Calculated properties

[HSE06 ΔSCF on r2SCAN+rVV10 geometries] amorphous HfO2 surface at a coverage of 6.7 F atoms per nm², surface Hf atom (bonded to 6 O, and to Cl of the adsorbate; 3.9 Å below the adsorbate-free surface's top heavy atom) beside intact adsorbed ZrCl4, adsorbed at an areal density of 0.84/nm² (remark: its lab check passed, but had no case like this; one small patch, and a learned potential made the glass; the surface is metastable, as it has a lower form; its calibration, in a metal, may not carry over; a bond of the surface opens; less sure for a transition metal in a compound): core-level Hf 4f7/2 binding energy (from the vacuum level of the adsorbate-free surface, calibrated to one measured line) = 22.47 eV